Simulation summary

1. Al (Fm-3m), tensile axis ∥ [211], all other σij = 0: r2SCAN (remark: past the first instability in r2SCAN) lateral strain normal to both the tensile axis and [01-1] at 15% elongation -4.3 %, lateral strain normal to both the tensile axis and [01-1] at 17.5% elongation -5.2 %, lateral strain normal to both the tensile axis and [01-1] at 20% elongation -6.2 %, lateral strain normal to both the tensile axis and [01-1] at 22.5% elongation -7.2 %
2. Al-V compound Al3V (I4/mmm), stoichiometric compound, Al3Ti-type (D0_22) structure: RPBE + transition-state theory with r2SCAN vibrations (remark: the same calculation in r2SCAN missed its lab check on diffusion in compounds; uses lower magnetic states in which it wasn't relaxed; a lower path may exist) Arrhenius activation energy of the basal-plane mass-transport diffusion coefficient of complete formula units (not a tracer coefficient) at 300 °C 3.61 eV, log10[Df.u. (cm² s⁻¹)] for net mass transport, not tracer diffusion, at 100 °C, ⊥ c -48.3, log10[Df.u. (cm² s⁻¹)] for net mass transport, not tracer diffusion, at 300 °C, ⊥ c -31.3, log10[Df.u. (cm² s⁻¹)] for net mass transport, not tracer diffusion, at 400 °C, ⊥ c -26.6
3. p(2×2) asymmetric-dimer reconstruction of clean Si(100), C atom (in C4H10AlO; bonded to 3 H and Al) of reacted AlMe2(OiPr) (split into C4H10AlO (on Si) and CH3 (on Si)), coverage = 0.85/nm2: PBEsol ΔSCF on r2SCAN+rVV10 geometries (remark: its lab check passed, but had no case like this; other products may be lower) C 1s core ionization energy (relative to the vacuum level of the surface with no adsorbate, calibrated using one experimental peak) 289.00 eV
4. freestanding (111)-oriented ZrO2 thin film 3 cation layers thick, cut from the ferroelectric orthorhombic Pca2_1 phase, P along [001], double-sided H2O adsorption (4 per face) with 1 H⁺ removed at P+ and re-adsorbed at P−, all per 46 Å² cell: HSE06 on r2SCAN+rVV10 geometries (remark: not checked against measurements) surface energy per unit area (mean of both faces, relative to the crystal and free H2O at 0 K) -0.19 J/m2, ΔE vs. bulk m-phase (P21/c) and free H2O at 0 K -29.0 meV per cation, E(parent bulk) − E(monoclinic P21/c bulk) 62.7 meV per cation, E_ads(H2O) per cell vs. the bare slab (negative = favourable) -7.905 eV
5. gaseous SiH(CF3)⁺, doublet, cation of: hydrido(trifluoromethyl)silicon: ωB97X-D3(BJ) E_ZPE 0.558 eV, ω_min (harmonic) 80 cm-1, max. harmonic vib. freq. 2212 cm-1
6. single Cu adatom at an A-type step on Cu(111) with Ge in every other edge site: transition-state theory on PBEsol with r2SCAN+rVV10's prefactor (remark: the same calculation in r2SCAN+rVV10 missed its lab check on barriers; the added element's arrangement is assumed) hop frequency per pathway along the bottom of the step at 25 °C 4.2e+06 s⁻¹, hop frequency per pathway along the bottom of the step at 100 °C 6.7e+07 s⁻¹, hop frequency per pathway along the bottom of the step at 250 °C 1.6e+09 s⁻¹, hop frequency per pathway along the bottom of the step at 400 °C 8.9e+09 s⁻¹
7. one Ti atom on free-standing monolayer 1H-MoSe2 with one Se vacancy in the upper face, where it lands from below: r2SCAN+rVV10 QTAIM charge of Ti 1.23 e, Hirshfeld magnetic moment of Ti 1.88 μ_B, total spin magnetic moment 4 μ_B, shortest Ti–Se interatomic distance 2.50 Å, shortest Ti–Mo interatomic distance 3.09 Å
8. *CHNH2 → *CHNH + *H over Ru(10-11): rev-vdW-DF2 length of the breaking N-H bond in the transition state 1.36 Å, abs(ν_imag) at the TS, rigid slab 1123 cm-1, q_ads(TS), net Bader charge -0.45 e, ΔZPE‡ (forward) -0.18 eV
9. gas-phase oxidative addition RhCp + HI → RhHCpI: ωB97M-V//ωB97X-D3(BJ) (remark: this method missed its lab check on transition metals' reaction enthalpies) ΔH_rxn at 298 K -207.4 kJ mol⁻¹, free enthalpy of reaction ΔrG at 100 °C and 1 bar -154.9 kJ mol⁻¹, free enthalpy of reaction ΔrG at 200 °C and 1 bar -140.1 kJ mol⁻¹, free enthalpy of reaction ΔrG at 300 °C and 1 bar -125.3 kJ mol⁻¹, free enthalpy of reaction ΔrG at 400 °C and 1 bar -110.5 kJ mol⁻¹
10. freestanding (010)-oriented HfO2 thin film 2 cation layers thick, cut from the ferroelectric orthorhombic Pca2_1 phase, polar axis [001], H2O-covered surfaces (2 H2O/26 Å² each): HSE06 on r2SCAN+rVV10 geometries (remark: this method missed its lab check; sensitive to the arrangement of H; the k-mesh can miss a band edge) ionisation potential from the bulk valence band maximum averaged over the two faces 7.81 eV
11. 3C-SiC, C-site Cu (Cu_{C}), +3 charge state, Cu relaxes to an interstitial-like position next to the vacated site, phonon scattering by free carriers not included: PBEsol (partly with r2SCAN force constants) + T-matrix and Boltzmann transport (remark: the same calculation in r2SCAN missed its lab check on dopants that give free carriers; the defect's scattering is probably a little low; may not be converged in the phonon mesh; from a small supercell, whose images affect the defect strongly) lattice heat conductivity for 1 × 10¹⁷ defects per cubic centimetre at 300 K 479 W/(m·K), lattice thermal conductivity (LTC) with 1 × 10^18 defects/cm^3 at T = 300 K 447 W/(m·K), phonon thermal conductivity at 300 K and a defect density of 1 × 10¹⁹ cm⁻³ 328 W/(m·K), lattice thermal conductivity κL (300 K, 1e20 defects/cm³) 159 W/(m·K)
12. gaseous LaH2(OH)⁻, doublet, anion of: dihydrido(hydroxo)lanthanum: ωB97X-D3(BJ) E_ZPE 0.519 eV, ω_min (harmonic) 231 cm-1, max. harmonic vib. freq. 3995 cm-1
13. complexation of aqueous [MoO2(OH)2(H2O)] by H2O2 to form [MoO2(O2)(H2O)2] with loss of H2O, ligand, in any protonation state: peroxide: ωB97M-V/SMD//B3LYP-D4 with 12 explicit outer waters (remark: not checked against measurements, and ωB97M-V/SMD's mean absolute error on binding constants is 1.8 log units) logarithm of the equilibrium constant (log_10 K) at 25 °C 6.1, standard reaction free energy ΔG° at 25 °C -34.7 kJ mol⁻¹
14. rhombohedral LaAlO3 (R-3c), Mg on Al's site, in its lowest form at each charge: DD-r2SCAN (remark: rough, as the host's stress is far from linear; not checked against measurements) relaxation volume in charge state -1 with the Fermi level at the valence band maximum 7.1 Å^3, V_rel (q = -1, EF = CBM) 8.4 Å^3, dE_f/dε_∥ ((001) biaxial strain, tension positive, charge state -1, EF = E_VBM) -154 meV/%, dE^f/dε under [100] uniaxial tension, charge state -1, EF = EV -36 meV/%
15. amorphous HfO2 film with TiN(001) top and bottom electrodes and 5.2 × 10¹⁴ cm⁻² of extra oxygen, Hf atom (bonded to 7 O at 2.05 to 2.40 Å; 2.5 Å from the defect's centre; 3.5 Å into the amorphous HfO2 from the electrode's outer plane) at an O vacancy (2.1 Å into the amorphous HfO2 from the electrode's outer plane) in a stack: LAK ΔSCF on r2SCAN geometries (remark: atoms' shifts narrowly missed their lab check; one small model of the interface; the stack has a lower, rebuilt form; a final state screened by an electron from the metal, up to 1 eV under the poorly screened one; the frozen core made Hf's shifts 21% too large in test molecules) Hf 4f binding energy shift with respect to the same atom without the defect -0.11 eV
16. neutral He atom interacting with a neutral Hf atom in vacuum, zero of energy at infinitely separated atoms, lowest electronic state obtained: scalar-relativistic Hartree-Fock (remark: not checked against measurements; lacks spin-orbit coupling, which matters here) pair interaction energy at an interatomic distance of 3.25 Å 0.103 eV
17. gas-phase dissociative electron attachment e⁻ + SiMe2(NC4H8) → SiMe2 + NC4H8⁻, ligand: pyrrolidino: B2GP-PLYP-D3(BJ)//ωB97X-D3(BJ) (remark: not checked against measurements) 0 K thermochemical limit for the reaction 2.42 eV
18. α-PbO2-type TiO2 supercell (8 formula units) containing 1 Zr on the Ti sublattice, fully relaxed, space group C2: r2SCAN+rVV10 (remark: not checked against measurements; the α-PbO2-type cell's phonons weren't tested) mean bond distance around Ti 1.942 Å, effective coordination number (ECN) of titanium 5.5, mean bond distance around Zr 2.073 Å, effective coordination number (ECN) of zirconium 5.7
19. indium gallium oxide (amorphous, 3 In per 1 Ga), In atom (bonded to 6 O; 3.46 Å from the defect) at interstitial H (charge -1; as a hydroxyl; nearest metals In at 2.6 Å, In at 2.6 Å, In at 3.2 Å, Ga at 3.2 Å and In at 3.3 Å): r2SCAN (remark: not checked against measurements; a learned potential made the glass; it may ionize in a larger cell; metals trap two of the electrons, and in HSE06 such forms are almost never as stable as charge +1; without the cell's charged background, about 0.2 eV higher per unit of positive charge; with the core hole its sign may differ) initial-state contribution to the In 1s binding energy shift from the average over In atoms in the defect-free film -0.23 eV, In 1s binding energy shift without final-state effects, relative to the same atom in the absence of the defect 0.05 eV
20. gaseous MoS⁻, sextet, anion of: molybdenum monosulfide: ωB97X-D3(BJ) E_ZPE 0.029 eV, harmonic frequency ωe 463 cm-1
21. Ge(100)-2×1 saturated with one OH and one H per dimer (OH groups aligned on one side of the row), band of the Mo-O stretch of O bonded to Ge and Mo (mixed with the Ge-O stretch of O bonded to Ge and Mo; one mode per cell) at the reacting site after the step O-H* + MoO2Cl2 → O-MoO2Cl* + HCl, cell covering 1.3 square nanometres: r2SCAN+rVV10 (remark: the product may have lower forms) harmonic vibrational wavenumber ν̃ 772 cm-1, vibrational wavenumber in the harmonic approximation with hydrogen exchanged for deuterium 774 cm-1
22. the gas-phase reaction TeEt2 + HF → TeEtF + C2H6: ωB97M-V//PBE0-D3(BJ) (remark: not checked against measurements) enthalpy of reaction at 298 K 0.7 kJ mol⁻¹, ΔG_rxn at 298 K and 1 bar -6 kJ mol⁻¹, ΔG_rxn at 500 K and 1 bar -10 kJ mol⁻¹, ΔG_rxn at 700 K and 1 bar -13 kJ mol⁻¹
23. a free-standing (001) film of 6 cation layers cut from polar orthorhombic (Pca21) Hf0.5Zr0.5O2, polar axis c, Hf and Zr in alternate planes, with 1 × (O replaced by 2 Cl) on each face per 26 Å² cell, faces named by its polarization as cut: r2SCAN+rVV10 (remark: not checked against measurements; the film left that phase as it relaxed, and what it became depends on the search; rough, as the bare film leaves this phase) E(products) − E(reactants) per O replaced by 2 Cl when the clean slab reacts with HCl and liberates H2O -1.128 eV
24. gaseous Al(iBu)3, name: triisobutylaluminium (TIBA): binary-encounter-Bethe (BEB) theory on Hartree-Fock orbitals with an ωB97M-V threshold (remark: not checked against measurements) total electron-impact ionization cross section at 10 eV 0.443 Å², total electron-impact ionization cross section at 12 eV 1.18 Å², total electron-impact ionization cross section at 15 eV 4.25 Å², total electron-impact ionization cross section at 20 eV 12.2 Å², total electron-impact ionization cross section at 30 eV 23.9 Å², total electron-impact ionization cross section at 50 eV 33.6 Å²
25. initially clean β-Si3N4(10-10) with 13.6 Cl/nm² adsorbed, simulation cell with a 1.32 nm² cross-section parallel to the surface: rev-vdW-DF2//r2SCAN+rVV10 (remark: a rebuilt layer, which a real surface needn't reach) vacuum level shift relative to the unmodified surface, referenced to the electrostatic potential deep in the slab 0.11 eV
26. the gas-phase dissociative electron attachment e⁻ + SiEt(NMe2)3 → SiEt(NMe2)2⁻ + NMe2: PBE0-D3(BJ)//ωB97X-D3(BJ) (remark: not checked against measurements) 0 K thermochemical limit for the reaction 3.09 eV
27. gas-phase dissociation SiMe(NH2) → SiMe + NH2: PBE0-D3(BJ)//ωB97X-D3(BJ) (remark: not checked against measurements) bond dissociation energy at 0 K 4.39 eV
28. Pca2₁ Hf0.5Zr0.5O2 with Y on 6.25% and Ta on 6.25% of the cation sites, zero pressure, one Hf14Zr14Y2Ta2O64 SQS: r2SCAN+rVV10 (remark: not checked against measurements) isotropic aggregate bulk modulus, (KV + KR)/2 215 GPa, VRH shear modulus 112 GPa
29. one F atom on free-standing pristine monolayer 1H-WS2, at the transition state for passing through: rev-vdW-DF2 on r2SCAN+rVV10 geometries net magnetic moment 1 μ_B
30. transformation of Si(CH3)3(OSiH3) plus NH2OH into Si(CH3)3(ONH2) plus SiH3(OH) under aqueous conditions, non-ionized species at 1 mol·L⁻¹ in pure water, solvent not modeled explicitly: r2SCAN-D4/SMD//B3LYP-D4 (remark: checked against only a few measurements) reaction Gibbs energy ΔrG at 25 °C 17.5 kJ mol⁻¹
31. CNH2(ads) on the mixed Si–Ti termination of C54-TiSi2(131) (unit cell edges a < b < c): r2SCAN+rVV10//rev-vdW-DF2 (remark: the same calculation in rev-vdW-DF2 missed its lab check) reaction energy to form it from the gases CH4, NH3 and H2 0.98 eV
32. gas-phase dissociation SiMe(CF3) → SiMe + CF3: ωB97M-V//ωB97X-D3(BJ) (remark: not checked against measurements) bond dissociation energy at 0 K 3.26 eV